We ran binary-encounter-Bethe (BEB) theory on G0W0 levels//ωB97X-D3(BJ) on gaseous VO2 (name: vanadium dioxide) (remark: not checked against measurements) and found that its Maxwellian electron-impact ionization rate coefficient at T$_{e}$ = 2 eV is 1.9e-16 m³/s, its Maxwellian electron-impact ionization rate coefficient at T$_{e}$ = 3 eV is 1.6e-15 m³/s, its Maxwellian electron-impact ionization rate coefficient at T$_{e}$ = 5 eV is 1e-14 m³/s and its Maxwellian electron-impact ionization rate coefficient at T$_{e}$ = 10 eV is 5e-14 m³/s. We ran optB88-vdW//rev-vdW-DF2 on the reaction AlH2(EtCp)* → AlH2* + (EtCp)* on Al-terminated NiAl(100) (remark: the same calculation in rev-vdW-DF2 missed its lab check; the barrier may be far too high, as the top wasn't joined to the reactant; no saddle, as the path falls straight to the products) and found that its E$_{max}$ of the proposed path vs. gas-phase reactant is -3.20 eV. When dissociative electron attachment to gas-phase BCl$_{2}$(NC$_{4}$H$_{8}$) producing BCl$_{2}$⁻ and NC$_{4}$H$_{8}$ (ligand: pyrrolidino) is calculated with ωB97M-V//ωB97X-D3(BJ) (remark: not checked against measurements), the thermochemical threshold at 0 K is 4.04 eV. When the Ga-Li pair (Ga$_{Mg}$–Li$_{Mg}$) in magnesium monoxide (MgO) [Fm$\bar{3}$m, cubic] (charge -1, spin 1/2, about C2v symmetry, nucleus: Mg with 6 O at 2.02 to 2.11 Å, 4.36 Å from the atom with the most spin, mean of 2 alike) is calculated with DD-PBE0 on HSE06 geometries (remark: this charge is never the stable one; the isotropic part lacks core polarization), the ²⁵Mg Fermi contact term a$_{iso}$ is -7.06 MHz and the axial component b of the ²⁵Mg hyperfine tensor (A$_{∥}$ = A$_{iso}$ + 2b) is -0.35 MHz. When the W(CH$_{2}$)(CH$_{3}$)$_{5}$* fragmentation step giving W(CH$_{3}$)$_{5}$* + CH$_{2}$* on an W(110) slab is calculated with rev-vdW-DF2 (remark: this method puts whole depositions too far uphill), the reaction energy with each species adsorbed separately is -1.46 eV. When the recoil ejection of Si from the surface of bare Si0.5Ge0.5(100), with buckled dimers (p(2×2)) (kick along the outward normal to the Si atom, which has 3 Si-Ge and 1 Si-Si bonds to the surface and lies 1.55 Å below the highest atom, 1.22 nm² cell at 0 K) is calculated with r2SCAN molecular dynamics (remark: not checked against measurements), the est. post-escape outward K.E. of Si (recoil energy 9.686 eV) is 0.38 eV and the est. post-escape outward K.E. of Si (recoil energy 10.7 eV) is 1.63 eV. When Zr on La's site next to a vacancy of O in hexagonal La2O3 [P-3m1] (charge -2, spin 3/2, on the O site with 4 La at a mean 2.39 Å, about C3v symmetry, nucleus: La with 6 O at 2.39 to 2.99 Å, with the most spin, mean of 3 alike) is calculated with r2SCAN on HSE06 geometries (remark: hardly checked against measurements for such a metal; the orbital term is left out, and may be large; the isotropic part lacks core polarization), the A$_{iso}$(¹³⁹La) is 82.3 MHz and the b(¹³⁹La) (A∥ = a$_{iso}$ + 2b) is 5.90 MHz. We ran HSE06-D3(BJ)//r2SCAN+rVV10 on the ligand transfer F* + AlCl(CH3)2 → Cl* + AlF(CH3)2, which hands Cl to a top La atom (originally bonded to 9 F; already with 1 Cl in place of as many F) on LaF$_{3}$(0001) facet (periodic surface cell, 1.33 nm² in area) (remark: not checked against measurements; other bonds change too; the ligand ends on another atom) and found that its reaction energy from the deepest bound state found to the separated products is 1.97 eV.